Simulation summary

Formula  Symmetry  Functional  Distance to the next valence band [eV]
H2 O3 Sr2  No. 164  r2SCAN+rVV10  0.00